Compound & Symmetry & Functional & Result \\
\hline
SnZrO$_4$ & Cmmm & r2SCAN meta-GGA & calculated lowest direct bandgap 2.81 eV \\
HfCu$_2$Na$_2$S$_4$ & C2/m & r2SCAN meta-GGA & minimum vertical gap E$_g$,dir of the model's initial r²SCAN bands 0.26 eV \\